Calculated properties

When CrRh (C2/m, no. 12) is calculated with r2SCAN, the EFG V_zz (Cr) is 1.38 ×10²¹ V/m², the Cr-site field-gradient asymmetry parameter is 0.90, the Cr quadrupolar coupling constant C_Q (absolute value) is 5.02 MHz, the position of the highest-frequency peak in the chromium NQR spectrum is 2.82 MHz, the EFG V_zz (Rh) is 3.04 ×10²¹ V/m² and the Rh-site field-gradient asymmetry parameter is 0.75.
We ran r2SCAN on Mg₃Ni₄P₄ (Immm, no. 71) and found that its EFG V_zz (Ni) is 3.40 ×10²¹ V/m², its Ni-site field-gradient asymmetry parameter is 0.70, its Ni quadrupolar coupling constant C_Q (absolute value) is 13.3 MHz and its position of the highest-frequency peak in the nickel NQR spectrum is 7.19 MHz.
We ran r2SCAN on chromium diphosphide (C2/m, no. 12) and found that its EFG V_zz (Cr) is 4.85 ×10²¹ V/m², its Cr-site field-gradient asymmetry parameter is 0.82, its Cr quadrupolar coupling constant C_Q (absolute value) is 17.6 MHz and its position of the highest-frequency peak in the chromium NQR spectrum is 9.73 MHz.
We ran r2SCAN on Sr₂MgAg₂ (C2/c, no. 15) and found that its EFG V_zz (Sr) is -2.34 ×10²¹ V/m², its Sr-site field-gradient asymmetry parameter is 0.94, its Sr quadrupolar coupling constant C_Q (absolute value) is 17.3 MHz, its position of the highest-frequency peak in the strontium NQR spectrum is 2.66 MHz, its EFG V_zz (Mg) is -0.63 ×10²¹ V/m² and its Mg-site field-gradient asymmetry parameter is 0.54.
When Cs₂KLaF₆ (P2₁/c, no. 14) is calculated with r2SCAN, the EFG V_zz (Cs) is -4.08 ×10²¹ V/m², the Cs-site field-gradient asymmetry parameter is 0.40, the Cs quadrupolar coupling constant C_Q (absolute value) is 0.339 MHz, the position of the highest-frequency peak in the cesium NQR spectrum is 0.071 MHz, the EFG V_zz (K) is 0.31 ×10²¹ V/m² and the K-site field-gradient asymmetry parameter is 0.60.
We ran r2SCAN on CaCu₁₀Ag (Pmmm, no. 47) and found that its EFG V_zz (Ca) is 2.37 ×10²¹ V/m², its Ca-site field-gradient asymmetry parameter is 0.11, its Ca quadrupolar coupling constant C_Q (absolute value) is 2.34 MHz, its position of the highest-frequency peak in the calcium NQR spectrum is 0.500 MHz, its EFG V_zz (Ag) is 4.69 ×10²¹ V/m² and its Ag-site field-gradient asymmetry parameter is 0.01.
We ran r2SCAN on SrGaF₆ (Fm3̄m, no. 225) and found that its EFG V_zz (Sr) is 0.00 ×10²¹ V/m², its EFG V_zz (Ga) is 0.00 ×10²¹ V/m², its EFG V_zz (F) is 5.04 ×10²¹ V/m² and its F-site field-gradient asymmetry parameter is 0.00.
We ran r2SCAN on Ba₆Ag₂P (P2₁/c, no. 14) and found that its EFG V_zz (Ag) is 4.84 ×10²¹ V/m², its Ag-site field-gradient asymmetry parameter is 0.63, its EFG V_zz (P) is -0.69 ×10²¹ V/m² and its P-site field-gradient asymmetry parameter is 0.39.
We ran r2SCAN on La₅Rh₃In₂ (I2₁3, no. 199) and found that its EFG V_zz (Rh) is -15.2 ×10²¹ V/m², its Rh-site field-gradient asymmetry parameter is 0.76, its EFG V_zz (In) is 3.12 ×10²¹ V/m², its In-site field-gradient asymmetry parameter is 0.00, its In quadrupolar coupling constant C_Q (absolute value) is 58.2 MHz and its position of the highest-frequency peak in the indium NQR spectrum is 9.70 MHz.
When C₁₀H₁₂Br₈MnN₆ (P1̄, no. 2) is calculated with r2SCAN+rVV10, the EFG V_zz (Mn) is -0.91 ×10²¹ V/m², the Mn-site field-gradient asymmetry parameter is 0.82, the Mn quadrupolar coupling constant C_Q (absolute value) is 7.29 MHz and the position of the highest-frequency peak in the manganese NQR spectrum is 1.99 MHz.
When TiTeSe (C2/m, no. 12) is calculated with r2SCAN+rVV10, the EFG V_zz (Ti) is -2.25 ×10²¹ V/m², the Ti-site field-gradient asymmetry parameter is 0.18, the Ti quadrupolar coupling constant C_Q (absolute value) is 13.4 MHz, the position of the highest-frequency peak in the titanium NQR spectrum is 2.87 MHz, the EFG V_zz (Te) is -12.2 ×10²¹ V/m² and the Te-site field-gradient asymmetry parameter is 0.97.
When KNa₂Zn₂F₇ (I4/mmm, no. 139) is calculated with r2SCAN, the EFG V_zz (K) is 0.48 ×10²¹ V/m², the K-site field-gradient asymmetry parameter is 0.00, the K quadrupolar coupling constant C_Q (absolute value) is 0.704 MHz, the position of the highest-frequency peak in the potassium NQR spectrum is 0.352 MHz, the EFG V_zz (Na) is -1.28 ×10²¹ V/m² and the Na-site field-gradient asymmetry parameter is 0.00.
When Ba6Ge5N2 (Pmmn) is calculated with r2SCAN, the EFG V_zz (N) is -2.58 ×10²¹ V/m², the N-site field-gradient asymmetry parameter is 0.65, the N quadrupolar coupling constant C_Q (absolute value) is 1.27 MHz and the position of the highest-frequency peak in the nitrogen NQR spectrum is 1.16 MHz.
We ran r2SCAN on Y₄CoIr (C2/c, no. 15) and found that its EFG V_zz (Co) is -1.48 ×10²¹ V/m², its Co-site field-gradient asymmetry parameter is 0.24, its Co quadrupolar coupling constant C_Q (absolute value) is 15.0 MHz and its position of the highest-frequency peak in the cobalt NQR spectrum is 3.19 MHz.
When YSc₅In₂ (Pbam, no. 55) is calculated with r2SCAN, the EFG V_zz (Y) is 1.04 ×10²¹ V/m², the Y-site field-gradient asymmetry parameter is 0.28, the EFG V_zz (In) is 1.73 ×10²¹ V/m², the In-site field-gradient asymmetry parameter is 0.36, the In quadrupolar coupling constant C_Q (absolute value) is 32.3 MHz and the position of the highest-frequency peak in the indium NQR spectrum is 5.33 MHz.
When CsCmO₃ (Pm3̄m, no. 221) is calculated with r2SCAN, the EFG V_zz (Cs) is 0.00 ×10²¹ V/m², the V_zz at the Cm site is 0.00 ×10²¹ V/m², the EFG V_zz (O) is 7.65 ×10²¹ V/m², the O-site field-gradient asymmetry parameter is 0.00, the O quadrupolar coupling constant C_Q (absolute value) is 4.73 MHz and the position of the highest-frequency peak in the oxygen NQR spectrum is 1.42 MHz.
When Rh2MnAl (P4/mmm) is calculated with r2SCAN, the EFG V_zz (Rh) is 0.58 ×10²¹ V/m², the Rh-site field-gradient asymmetry parameter is 0.80, the EFG V_zz (Mn) is -0.47 ×10²¹ V/m², the Mn-site field-gradient asymmetry parameter is 0.00, the Mn quadrupolar coupling constant C_Q (absolute value) is 3.72 MHz and the position of the highest-frequency peak in the manganese NQR spectrum is 1.12 MHz.
We ran r2SCAN on CoFeTi₄S₈ (P1̄, no. 2) and found that its EFG V_zz (Co) is 2.31 ×10²¹ V/m², its Co-site field-gradient asymmetry parameter is 0.80, its Co quadrupolar coupling constant C_Q (absolute value) is 23.4 MHz, its position of the highest-frequency peak in the cobalt NQR spectrum is 4.68 MHz, its EFG V_zz (Fe) is 11.4 ×10²¹ V/m² and its Fe-site field-gradient asymmetry parameter is 0.56.
When Nb₄CN (C2/m, no. 12) is calculated with r2SCAN, the EFG V_zz (C) is 0.09 ×10²¹ V/m², the C-site field-gradient asymmetry parameter is 0.82, the EFG V_zz (N) is 0.27 ×10²¹ V/m², the N-site field-gradient asymmetry parameter is 0.80, the N quadrupolar coupling constant C_Q (absolute value) is 0.136 MHz and the position of the highest-frequency peak in the nitrogen NQR spectrum is 0.129 MHz.
When Mg₅Ag₂Ga₂ (C2/m, no. 12) is calculated with r2SCAN, the EFG V_zz (Ag) is 2.52 ×10²¹ V/m², the Ag-site field-gradient asymmetry parameter is 0.49, the EFG V_zz (Ga) is 4.02 ×10²¹ V/m², the Ga-site field-gradient asymmetry parameter is 0.24, the Ga quadrupolar coupling constant C_Q (absolute value) is 16.6 MHz and the position of the highest-frequency peak in the gallium NQR spectrum is 8.39 MHz.
When KVO₂F₂ (P2₁/m, no. 11) is calculated with r2SCAN, the EFG V_zz (K) is 1.62 ×10²¹ V/m², the K-site field-gradient asymmetry parameter is 0.48, the K quadrupolar coupling constant C_Q (absolute value) is 2.36 MHz, the position of the highest-frequency peak in the potassium NQR spectrum is 1.23 MHz, the EFG V_zz (V) is -3.75 ×10²¹ V/m² and the V-site field-gradient asymmetry parameter is 0.88.
We ran r2SCAN on A15 V₃Pt and found that its EFG V_zz (V) is 0.48 ×10²¹ V/m², its V-site field-gradient asymmetry parameter is 0.17, its V quadrupolar coupling constant C_Q (absolute value) is 0.598 MHz and its position of the highest-frequency peak in the vanadium NQR spectrum is 0.128 MHz.
We ran r2SCAN+U on NaCo3(HPO4)2(PO4) (C2/c) and found that its EFG V_zz (Na) is 1.17 ×10²¹ V/m², its Na-site field-gradient asymmetry parameter is 0.93, its Na quadrupolar coupling constant C_Q (absolute value) is 2.95 MHz, its position of the highest-frequency peak in the sodium NQR spectrum is 1.67 MHz, its EFG V_zz (H) is 1.51 ×10²¹ V/m² and its H-site field-gradient asymmetry parameter is 0.31.
We ran r2SCAN+U on Sr₆ScCr(BO₃)₆ (R3̄, no. 148) and found that its EFG V_zz (Sr) is -5.37 ×10²¹ V/m², its Sr-site field-gradient asymmetry parameter is 0.41, its Sr quadrupolar coupling constant C_Q (absolute value) is 39.6 MHz, its position of the highest-frequency peak in the strontium NQR spectrum is 6.51 MHz, its EFG V_zz (Sc) is -1.50 ×10²¹ V/m² and its Sc-site field-gradient asymmetry parameter is 0.00.